DFT results

| compound | symmetry | case | method | deformation potential E$_{def}$ of the valence band [eV] |
|---|---|---|---|---|
| O$_{14}$RaTa$_8$ | Pbam, No. 55 | temperature: 600, bands: hse06, carriers: holes, doping: 19 | strained cells' levels (r²SCAN, without spin-orbit coupling) | 1.4 |
| NaRbTe | P4/nmm, No. 129 | - | strained cells' levels (r²SCAN, without spin-orbit coupling) | 1.9 |
| CsKTe | P4/nmm, No. 129 | - | strained cells' levels (r²SCAN, without spin-orbit coupling) | 1.7 |
| In$_4$S$_3$ | Pnnm, No. 58 | temperature: 300, bands: hse06, carriers: holes, doping: 19 | strained cells' levels (r²SCAN, without spin-orbit coupling) | 2.7 |
| stannite Cu2ZnSiTe4 | I-42m | - | strained cells' levels (r²SCAN, without spin-orbit coupling) | 2.2 |
| GePtSe | Pca2$_1$, No. 29 | - | strained cells' levels (r²SCAN, without spin-orbit coupling) | 2.0 |
| AsMg$_2$N$_3$ | Cmc2$_1$, No. 36 | - | strained cells' levels (r²SCAN, without spin-orbit coupling) | 2.8 |
| ZnInPSe | R3m | - | strained cells' levels (r²SCAN, without spin-orbit coupling) | 2.4 |
| Se$_2$TeZn$_3$ | Cc, No. 9 | - | strained cells' levels (r²SCAN, without spin-orbit coupling) | 2.3 |
| Li$_2$O$_4$SiSr | P3$_1$21, No. 152 | - | strained cells' levels (r²SCAN, without spin-orbit coupling) | 2.4 |
| K$_2$Ni$_3$Se$_4$ | Fddd, No. 70 | - | strained cells' levels (r²SCAN, without spin-orbit coupling) | 1.6 |
| CdMgSTe | R3m, No. 160 | - | strained cells' levels (r²SCAN, without spin-orbit coupling) | 3.0 |
| spinel Al$_2$CdS$_4$ | - | - | strained cells' levels (r²SCAN, without spin-orbit coupling) | 0.3 |
| spinel Al$_5$CuS$_8$ | - | - | strained cells' levels (r²SCAN, without spin-orbit coupling) | 1.0 |
| AgMg2GaSe4 | I-42m | - | strained cells' levels (r²SCAN, without spin-orbit coupling) | 0.7 |
| PbSnS2 | P21/m | temperature: 600, bands: hse06, carriers: holes, doping: 19 | strained cells' levels (r²SCAN, without spin-orbit coupling) | 4.0 |
| AlCu$_2$GaS$_4$ | I$\bar{4}$, No. 82 | - | strained cells' levels (r²SCAN, without spin-orbit coupling) | 0.9 |
| Bi$_4$MgTe$_7$ | P$\bar{3}$m1, No. 164 | - | strained cells' levels (r²SCAN, without spin-orbit coupling) | 5.3 |
| HgSe$_4$Zn$_3$ | Pmn2$_1$, No. 31 | - | strained cells' levels (r²SCAN, without spin-orbit coupling) | 2.4 |
| S$_2$Sc$_2$Se | Fddd, No. 70 | temperature: 300, bands: hse06, carriers: holes, doping: 19 | strained cells' levels (r²SCAN, without spin-orbit coupling) | 2.9 |
| Cu2GaAlO4 | P-3m1 | temperature: 300, bands: hse06, carriers: holes, doping: 19 | strained cells' levels (r²SCAN, without spin-orbit coupling) | 2.4 |
| InS$_3$Sc | Fddd, No. 70 | temperature: 600, bands: hse06, carriers: holes, doping: 19 | strained cells' levels (r²SCAN, without spin-orbit coupling) | 1.1 |
| MgSnTe$_4$Tl$_2$ | I$\bar{4}$2m, No. 121 | - | strained cells' levels (r²SCAN, without spin-orbit coupling) | 3.4 |
| Cs2Cd2S3 | C2/m | - | strained cells' levels (r²SCAN, without spin-orbit coupling) | 1.6 |
| O$_2$SSc$_2$ | P6$_3$/mmc, No. 194 | - | strained cells' levels (r²SCAN, without spin-orbit coupling) | 4.1 |